With ωB97M-V/SMD//B3LYP-D4, we obtain for the reaction TaO(OH)₂-OTaO(OH)₂ + CH3COOH (aq, Ta-O cleavage, Ta₂O₅ cluster model) (3 extra explicit H2O, [etchant] = 1 M, incoming ligand coordinates to the metal first) (remark: this method missed its lab check; includes the metal's uptake of water; the metal may hold too few waters; forms with a further bridge, which can be much lower, were left out) a ΔG of the reactant complex vs. separated reactants (25 °C) of -62.6 kJ mol⁻¹, a ΔG‡(TS1) vs. separated reactants (Ta–O formation, 25 °C) of -60.2 kJ mol⁻¹, a G(first intermediate) − G(separated reactants) at 25 °C (intermediate with the bond intact and a new non-water group on the metal) of -105.2 kJ mol⁻¹, a G_rel of the 2nd TS (H transfer, 25 °C, reference: reactants at infinite separation) of -90.0 kJ mol⁻¹, a second-intermediate free energy referenced to the free reactants (bond not yet broken, entering group other than water bonded to the metal, 25 °C) of -92.4 kJ mol⁻¹ and a TS3 free energy vs. free reactants (Ta-O bond rupture, 25 °C) of -28.4 kJ mol⁻¹.